{"formula": "Zn2SiGeP4", "sg": "I-4", "xc": "HSE", "elastic Debye temperature [K]": 470.4}
{"formula": "monoclinic P1 Sb3 Si2 Zn2", "sg": "C2", "xc": "PET-MAD-S 1.6+D3(BJ) (machine-learned potential)", "elastic Debye temperature [K]": 310.0}
{"formula": "monoclinic Ni1 Pd1 Pt10", "sg": "Cm", "xc": "EAM (force field)", "elastic Debye temperature [K]": 244.8}
{"formula": "cubic Co1 Hf1 Rh1 Sc1", "sg": "F-43m", "xc": "GGA-PBEsol", "elastic Debye temperature [K]": 283.3}
{"formula": "monoclinic P1 Pd8 Si2", "sg": "C2/m", "xc": "GGA-PBEsol", "elastic Debye temperature [K]": 282.2}
{"formula": "orthorhombic Si2 Ta1 W1 Zr2", "sg": "Pmn2₁", "xc": "MACE-MPA-0 (machine-learned potential)", "elastic Debye temperature [K]": 427.0}
{"formula": "triclinic Al3 Cu2 Ni3", "sg": "P-1", "xc": "GGA-PBEsol", "elastic Debye temperature [K]": 452.9}
{"formula": "tetragonal In1 Sc2 Si2", "sg": "P4/mbm", "xc": "GGA-PBEsol", "elastic Debye temperature [K]": 457.1}
{"formula": "monoclinic Ag3 Ca1 Ga3", "sg": "P2₁/m", "xc": "GGA-PBEsol", "elastic Debye temperature [K]": 232.1}
{"formula": "monoclinic Fe2 Ni1 Pt2 Si2", "sg": "Cm", "xc": "SevenNet-0 (machine-learned potential)", "elastic Debye temperature [K]": 280.3}
{"formula": "orthorhombic Au5 Ga1 Sc6", "sg": "Cmmm", "xc": "GGA-PBEsol", "elastic Debye temperature [K]": 240.6}
{"formula": "orthorhombic Ag1 Hf1 S4 Sc1", "sg": "Imma", "xc": "PET-OMat-S (machine-learned potential)", "elastic Debye temperature [K]": 265.5}